First-principles data

## hydroxyl-covered (0001) face of alpha-Al2O3 bearing 15.3 bridged OH groups per square nanometre, surface O atom (bonded to H and 2 Al, and to Al of the adsorbate; donating 2 H bonds to O; level with the adsorbate-free surface's top heavy atom; one of 2 alike) beside the adsorbed product of the step O-AlMe(OiPr)* + O3 → O-Al(OiPr)(OOOMe)* (earlier: AlMe2(OiPr) monomer binds at O-H and loses Me as CH4), coverage 0.73 per nm²
PBEsol ΔSCF on r2SCAN+rVV10 geometries results
remark: its lab check passed, but had no case like this; the product may have lower forms
BE(O 1s) relative to E_vac of the surface prior to adsorption (single-line experimental calibration): 536.03 eV
O 1s relative binding energy (substrate line set to zero): 1.69 eV